Calculated properties

first transition state in the aqueous cleavage of the Zn-O bond of Zn(OH)(H2O)2-OZn(OH)(H2O)2 (a cluster model of an oxide of In, Ga, Zn or Sn, such as IGZO or ITO) by HO2⁻ (keeping its O-O bond), 3 further explicit waters, etchant at 1 mol/L, a path on which the metal first binds the new group; at this point: Zn-O forms and H transfer | ωB97M-V/SMD//B3LYP-D4 | Zn–O(leaving group) Wiberg bond index: 0.17 | WBI of the forming Zn–O bond: 0.09